Computed values

With HSE06, we obtain for La2 O12 Ta2 Y3 [C2/m, monoclinic] a mixing energy relative to La5Ta2O12 and Y5Ta2O12 in the C2/m structure of 25.96 meV atom⁻¹.